We ran PBE on ZrTi3O8 (space group No. 10) (+1.5% biaxial strain in the (100) plane) and found that its d_max from O to its first coordination shell is 2.144 Å and its strain component in the direction normal to (100) is -1.812 %.
We ran LDA on VTiSi2 (space group Pmmm) and found that its formation energy is -0.48 eV per atom.
When In2AlGaO6 (space group No. 146) (-3% biaxial strain in the (0001) plane, other dimensions held) is calculated with PBE0@PBE, the computed direct band gap is 4.672 eV.
When W2TeO9 (space group No. 65) (+3% shear strain between [001] and [010]) is calculated with PBE (remark: doubtful), the m_e* is 0.26 mₑ.
We ran PBE+U on Cs3Ni2ZnF9 (space group No. 194) and found that its formation energy is -2.67 eV per atom.
When V4InC3 (space group No. 194) is calculated with PW91, the density of states within about 0.4 eV of the Fermi energy is 0.464 states/eV per atom.
We ran PET-OMat-S (machine-learned potential) on FeZnSn8 (space group No. 21) and found that its volume per atom is 24.1 A^3/atom.
When HfMoN2 (space group C2/m) is calculated with LDA (VWN), the density of states within about 0.4 eV of the Fermi energy is 0.340 states/eV per atom.
When LiMnSi2O6 (space group No. 15) is calculated with PBE+U, the volume per atom is 10.9 A^3/atom.
We ran PBEsol+D3(BJ) on CuInC2O6 (space group No. 148) (+1.5% biaxial strain in the (0001) plane) and found that its energy difference ΔE with respect to the unstrained lattice is 2.696 meV atom⁻¹ and its direction-averaged in-plane stress σ_ip (positive for tension) is 2.828 GPa.
When high-temperature clinoenstatite (MgSiO3) (space group C2/c) (-2% uniaxial strain along [001]) is calculated with PBE, the d_max from Si to its first coordination shell is 1.687 Å and the mean ε_trans is 0.495 %.
When HfZrO4 (space group P-4m2) is calculated with SevenNet-0 (machine-learned potential), the volume per atom is 11.5 A^3/atom.
We ran PBE on K2OsCl4Br2 (space group Imm2) (at 0.5 GPa) and found that its density of states within about 0.2 eV of the Fermi energy is 0.584 states/eV per atom, its near-E_F spin polarization is -99.76 % and its maximum local spin moment is 1.408 Bohr magnetons.
When Cu4PtNi2Al (space group No. 166) (at 12 GPa) is calculated with EAM (force field), the volume per atom is 11.3 A^3/atom.
We ran LDA on an ultrathin sheet of ZrHfSe2Te2 (on the lattice of ZrTiSe2Te2) (remark: doubtful) and found that its density of states within about 0.2 eV of the Fermi energy is 0.236 states/eV per atom.
When Nb3Mo3CoAg (space group R3) (+1.5% biaxial strain in the (0001) plane) is calculated with r2SCAN, the density of states within about 0.2 eV of the Fermi energy is 0.953 states/eV per atom, the near-E_F spin polarization is 15.37 % and the maximum local spin moment is 1.678 Bohr magnetons.
We ran HSE06@PBE on zinc-blende SnC (space group No. 216) (+1.6% uniaxial strain along [110]) and found that its computed electronic band gap is 1.41 eV.
When CdPbSeTe (space group No. 25) is calculated with PBE, the mass density is 5.679 g cm⁻³, the average nearest-neighbor distance is 2.828 Å, the unit-cell edge length a is 4.571 Å, the lattice constant b is 4.917 Å, the unit-cell parameter c is 6.846 Å and the avg. NN distance at the Pb site (4 neighbors) is 3.063 Å.
When R8 Sn is calculated with PBEsol, the density of states within about 0.2 eV of the Fermi energy is 0.214 states/eV per atom, the G_Hill is 19.00 GPa, the Young's modulus (Voigt–Reuss–Hill average) is 48.48 GPa, the C11 is 67.67 GPa, the C12 is 30.67 GPa and the C13 is 20.06 GPa. In the lab, Sn (tetragonal, I41/amd) shows a shear modulus of 18.4 GPa. In the lab, Sn (β, I41/amd) shows a Young's modulus of 54 GPa.
When LaLuAl2O6 (space group No. 123) (at 6 GPa) is calculated with PBE, the volumetric change is -2.796 %.
We ran PBEsol on SiO2 (space group No. 180) (-1.2% biaxial strain in the (0001) plane) and found that its strain component in the direction normal to (0001) is 1.413 %.
We ran MACE-MPA-0 (machine-learned potential) on CsGeI2Br (space group No. 123) and found that its G_Hill is 11.49 GPa, its Young's modulus (Voigt–Reuss–Hill average) is 28.97 GPa, its C11 is 43.79 GPa, its C12 is 7.66 GPa, its C13 is 9.95 GPa and its C33 is 38.95 GPa.
When rutile SnO2 (space group P42/mnm) is calculated with LDA, the lowest zone-center optical phonon frequency (negative if imaginary) is 52.46 cm^-1.
We ran PBE on Ga2Al3P3As2 (space group No. 160) (+1.5% biaxial strain in the (0001) plane) and found that its volume per atom is 22.4 A^3/atom.
We ran r2SCAN on YIn4N5 (space group No. 139) and found that its computed electronic band gap is 0.30 eV.
When NbMo3S8 (space group No. 187) (+3% biaxial strain in the (0001) plane, other dimensions held) is calculated with PBE+D3(BJ), the average nearest-neighbor distance is 2.438 Å, the shortest Nb–X distance (X in the first shell) is 2.462 Å and the d_max from Nb to its first coordination shell is 2.462 Å.
When NbW2Mo3S6Se6 (space group P-62m) (-3% uniaxial strain along [0001]) is calculated with rev-vdW-DF2, the unit-cell edge length a is 5.666 Å, the unit-cell parameter c is 12.16 Å, the mass density is 6.950 g cm⁻³, the average nearest-neighbor distance is 2.478 Å, the shortest W–X distance (X in the first shell) is 2.423 Å and the d_max from W to its first coordination shell is 2.423 Å.
We ran PET-OMat-S (machine-learned potential) on TiCrN2 (space group No. 156) and found that its volume per atom is 11.4 A^3/atom.
When InGa3TeSe3 (space group No. 156) is calculated with PET-OMAD-S+D3(BJ) (machine-learned potential), the formation energy is -0.40 eV per atom.
When KNa4AuSb2 (space group R-3m) is calculated with r2SCAN (remark: doubtful: it includes the strain energy of another functional's geometry), the formation energy is -0.57 eV per atom.
We ran PBE on MgGeV2O8 (space group No. 38) and found that its formation energy is -1.97 eV per atom.
When kesterite Cu2ZnSnSe4 (space group I-4) (-1.5% biaxial strain in the (001) plane) is calculated with PBE+D3(BJ), the energy difference ΔE with respect to the unstrained lattice is 2.018 meV atom⁻¹ and the direction-averaged in-plane stress σ_ip (positive for tension) is -0.918 GPa.